We ran r2SCAN on RaIrF6 [R-3m] and found that its conduction-band effective mass is 35.00 m_e.
We ran r²SCAN+rVV10 on C28H20N2O4 [P-1] and found that its avg. Bader vol. (C) is 10.3 Å³, its avg. Bader vol. (H) is 6.5 Å³, its avg. Bader vol. (O) is 16.4 Å³ and its avg. Bader vol. (N) is 15.1 Å³.
When NbZn3Ga3 [R-3m] is calculated with r2SCAN, the colour parameter L* is 71, the CIELAB a* is -3, the b* (CIELAB color) is -5 and the CIE 1976 a,b chroma is 6.
When BaSrRhIn [R3m] is calculated with r²SCAN+rVV10 (remark: elastically unstable), the elastic tensor component C11 is 42.3 GPa, the elastic tensor component C12 is 46.0 GPa, the elastic tensor component C13 is 9.7 GPa, the elastic tensor component C33 is 21.4 GPa, the elastic tensor component C44 is 3.8 GPa and the elastic tensor component C14 is 1.8 GPa.
We ran r2SCAN on La2Ni4PdGe3 [P-4m2] and found that its hyperbolic bandwidth is 0.00 eV and its average interband ε₂ between 800 and 2500 nm is 29.
We ran r2SCAN on Pd8AuSb2 [C2/m] and found that its ΔEf is -0.3 eV/atom.
We ran r2SCAN on GeRuS [Pmn21] and found that its mh* (∥ c) is 0.65 m_e, its hole effective mass along the a axis is 1.6 m_e and its hole effective mass along b is 1.8 m_e.
When Ca2Ir3PdAs4 [P-4m2] is calculated with r2SCAN, the reflectance at a wavelength of 450 nm is 38 %, the reflectance at a wavelength of 550 nm is 41 %, the reflectance at a wavelength of 633 nm is 53 % and the reflectance at a wavelength of 650 nm is 56 %.
When WMnNi6 [P4/mmm] is calculated with r2SCAN, the EFG Vzz (W) is 2.11 ×10²¹ V/m², the EFG asymmetry parameter η at the W site is 0.00, the EFG Vzz (Mn) is 0.54 ×10²¹ V/m², the EFG asymmetry parameter η at the Mn site is 0.00, the magnitude of the Mn quadrupole coupling constant is 4.30 MHz and the frequency of the uppermost Mn NQR line is 1.29 MHz.
We ran r²SCAN+U on LiGd2MoO6 [C2/m] and found that its ΔEf is -3.0 eV/atom.
We ran r2SCAN on BaCa5Ag6 [Cmmm] and found that its wavelength at the reflectance minimum is 650 nm and its reflectance at the dip minimum is 46 %.
We ran r2SCAN on Zr5Ru4Ir [P4/mmm] and found that its reflectance at a wavelength of 450 nm is 47 %, its reflectance at a wavelength of 550 nm is 47 %, its reflectance at a wavelength of 633 nm is 52 % and its reflectance at a wavelength of 650 nm is 53 %.
When UTaN2 [Pnma] is calculated with r2SCAN, the ΔEf is -1.5 eV/atom.
When Sr2Rh4ZnSn3 [P-4m2] is calculated with r2SCAN, the bulk resistivity times mean free path along the axis where the product is largest is 29.1 ×10⁻¹⁶ Ω m².
When La2IrPt [P-3m1] is calculated with r2SCAN, the bulk modulus K is 94 GPa.
We ran r2SCAN on Ag2Cu3F8 [C2/m] and found that its effective density of states at the valence band edge at 300 K is 1.1e+20 per cm³, its separation of the two highest valence bands in the VBM spin channel is 0.03 eV and its splitting between the highest spin-up and highest spin-down valence states is 0.30 eV.
We ran r2SCAN on CsRuInH6 [P312] and found that its nearest-neighbour Ru–H distance is 1.68 angstrom, its nearest-neighbour In–H distance is 2.17 angstrom and its nearest-neighbour Cs–H distance is 2.82 angstrom.
We ran r²SCAN+U on LiCuNpO4 [Imma] and found that its theoretical band gap of the insulating spin channel is 0.71 eV.
When Pd6AlGe [P4/mmm] is calculated with r2SCAN, the ε2^inter(0.5 eV) is 30, the ε2^inter(0.75 eV) is 35, the ε2^inter(1 eV) is 31, the ε2^inter(1.25 eV) is 38, the ε2^inter(1.5 eV) is 39 and the ε2^inter(2 eV) is 36.
When La12InSi6 [Im-3] is calculated with r2SCAN (remark: metallic, and in good metals electrons carry most of the heat), the ratio of bulk modulus to shear modulus is 2.62, the longitudinal sound velocity vL is 3.36 km s⁻¹, the transverse elastic wave velocity vt is 1.69 km s⁻¹, the mean sound speed is 1.90 km s⁻¹, the Debye temperature (ΘD) is 180 K and the theoretical minimum κL is 0.38 W/(m K).
We ran r2SCAN on Cr3MnAl2 [P4mm] and found that its average interband ε₂ between 800 and 2500 nm is 25.
When C30H34Co2N4O8 [P-1] is calculated with r²SCAN+rVV10, the ΔEf is -0.3 eV/atom.
When AgMgSe2 [P4/mmm] is calculated with r2SCAN, the Bader partial charge averaged over Ag sites is 0.43 e, the Bader partial charge averaged over Mg sites is 1.68 e and the Bader partial charge averaged over Se sites is -1.06 e.
When YMg14Ti [Pm] is calculated with r2SCAN, the elastic tensor component C11 is 76.6 GPa, the elastic tensor component C12 is 27.6 GPa, the elastic tensor component C13 is 21.7 GPa, the elastic tensor component C22 is 84.3 GPa, the elastic tensor component C23 is 18.3 GPa and the elastic tensor component C33 is 73.1 GPa.
We ran r²SCAN+U on BiCuNiO4 [Imma] and found that its bulk resistivity times mean free path along the axis where the product is largest is 666 ×10⁻¹⁶ Ω m².
We ran r²SCAN+rVV10 on the 99Ru Mössbauer parameters of La6RuI10 [P-1] and found that its isomer shift at Ru nuclei with respect to a metallic Ru absorber is 0.50 mm/s, its Ru quadrupole coupling constant is 2.55 mm/s, its EFG Vzz (Ru) is 33.0 ×10²¹ V/m² and its EFG asymmetry parameter η at the Ru site is 0.05.
When Ca2Ru5Ga9 [I4/mmm] is calculated with r2SCAN, the colour parameter L* is 77, the CIELAB a* is -3, the b* (CIELAB color) is 6 and the CIE 1976 a,b chroma is 7.
When CsTbZnS3 [Cmcm] is calculated with r²SCAN+rVV10 shifted to the HSE06 gap (remark: 4f levels left out), the direct absorption onset at α = 1 μm⁻¹ is 3.67 eV, the theoretical onset energy in excess of the band gap Eg is 0.10 eV, the direct absorption onset at α = 10 μm⁻¹ is 4.29 eV, the linear absorption coefficient (direct transitions, 589 nm) is 0.00 per μm and the ideal PCE at 0.5 μm absorber thickness (direct transitions only) is 0.6 %.
When Fr4O5Te [I4] is calculated with r²SCAN+rVV10 shifted to the HSE06 gap, the direct absorption onset at α = 1 μm⁻¹ is 3.85 eV, the theoretical onset energy in excess of the band gap Eg is 0.75 eV, the direct absorption onset at α = 10 μm⁻¹ is 4.55 eV, the linear absorption coefficient (direct transitions, 589 nm) is 0.00 per μm and the ideal PCE at 0.5 μm absorber thickness (direct transitions only) is 0.3 %.
When Sr3Sc2O5Br2 [I4/mmm] is calculated with r²SCAN+rVV10, the volume is 17 Å³ per atom.
When K2Li2NpS4 [C2/m] is calculated with HSE06, the theoretical VBM–CBM gap is 2.6 eV.
When CaCuZnGa2 [I-4m2] is calculated with r2SCAN, the plasma energy is 6.57 eV, the r.m.s. Fermi speed is 8.81 ×10⁵ m/s, the product of resistivity and mean free path is 10.4 ×10⁻¹⁶ Ω m², the smallest intraband plasma frequency is 6.27 eV, the maximum plasma energy ħω_p is 7.13 eV and the ρλ product along the best axis is 10.0 ×10⁻¹⁶ Ω m².